- orthorhombic HfTi2TaNbC5 [#44]: r2SCAN volume 11.1 Å³/atom